Computed values

We ran r2SCAN on Sc5Rh3 in #193 and found that its unscreened intraband plasma energy is 2.31 eV, its minimum unscreened plasma energy over polarizations is 2.15 eV, its energy of the lowest plasmon mode is 10.23 eV, its negative of the ratio of the real to the imaginary part of the permittivity at 633 nm is 0.00, its solar absorptivity of the opaque material is 43 % and its visible transmittance T_vis at a film thickness of 10 nm is 27 %. When Ta2NbBe9 in #166 is calculated with r2SCAN, the unscreened intraband plasma energy is 3.47 eV, the minimum unscreened plasma energy over polarizations is 3.04 eV, the energy of the lowest plasmon mode is 20.38 eV, the negative of the ratio of the real to the imaginary part of the permittivity at 633 nm is 0.01, the solar absorptivity of the opaque material is 44 % and the visible transmittance T_vis at a film thickness of 10 nm is 25 %. We ran r2SCAN on Mg4Pt5Ga in #123 and found that its unscreened intraband plasma energy is 6.05 eV, its minimum unscreened plasma energy over polarizations is 5.88 eV, its energy of the lowest plasmon mode is 15.70 eV, its negative of the ratio of the real to the imaginary part of the permittivity at 633 nm is 0.50, its solar absorptivity of the opaque material is 33 % and its visible transmittance T_vis at a film thickness of 10 nm is 29 %. When Y3Ir2 in #148 is calculated with r2SCAN, the unscreened intraband plasma energy is 2.08 eV, the minimum unscreened plasma energy over polarizations is 1.79 eV, the energy of the lowest plasmon mode is 12.14 eV, the solar absorptivity of the opaque material is 44 %, the visible transmittance T_vis at a film thickness of 10 nm is 20 % and the spectral width of the hyperbolic regime is 0.00 eV. We ran r2SCAN on Zr2BBi in #194 and found that its unscreened intraband plasma energy is 4.58 eV, its minimum unscreened plasma energy over polarizations is 4.25 eV, its energy of the lowest plasmon mode is 6.51 eV, its negative of the ratio of the real to the imaginary part of the permittivity at 633 nm is 0.16, its solar absorptivity of the opaque material is 44 % and its visible transmittance T_vis at a film thickness of 10 nm is 27 %. When HfRuPdGa in #119 is calculated with r2SCAN, the unscreened intraband plasma energy is 4.80 eV, the minimum unscreened plasma energy over polarizations is 1.77 eV, the energy of the lowest plasmon mode is 15.69 eV, the solar absorptivity of the opaque material is 45 %, the visible transmittance T_vis at a film thickness of 10 nm is 23 % and the spectral width of the hyperbolic regime is 0.26 eV. We ran r2SCAN on YPdPtIn in #164 and found that its unscreened intraband plasma energy is 4.77 eV, its minimum unscreened plasma energy over polarizations is 3.64 eV, its energy of the lowest plasmon mode is 12.04 eV, its negative of the ratio of the real to the imaginary part of the permittivity at 633 nm is 0.36, its solar absorptivity of the opaque material is 38 % and its visible transmittance T_vis at a film thickness of 10 nm is 39 %. When Zr2O in #162 is calculated with r2SCAN, the unscreened intraband plasma energy is 2.55 eV, the minimum unscreened plasma energy over polarizations is 1.96 eV, the energy of the lowest plasmon mode is 7.52 eV, the solar absorptivity of the opaque material is 49 %, the visible transmittance T_vis at a film thickness of 10 nm is 24 % and the spectral width of the hyperbolic regime is 0.00 eV.